Compound	Space group	System	Functional	Result
WCo	R-3m	(10-10) facet, 5.4 Å thick layer	HSE06	computed VBM–CBM gap 0.0 eV
Ca8BiSb5	I-4	neutral Bi(Ca) center (site 2 of 2), 28-atom host supercell	r2SCAN	mean outward displacement of first-shell atoms from the defect site -0.019 Å; largest displacement of a host atom 0.122 Å